Calculated properties

bare Ru(0001), reaction [C4H9S]* + AlMe3 → Me* + [C4H9S]AlMe2 (AlMe3 = trimethylaluminium) at a full inhibitor layer of butanethiol (bound by BuSH → C4H9S* + ½ H2; 5.7 per nm²), 1.57 nm² cell by r2SCAN+rVV10 (remark: not checked against measurements) -> reaction energy with the products still adsorbed, referenced to the separated reactants 0.98 eV, overall reaction energy, separated reactants to separated products 2.07 eV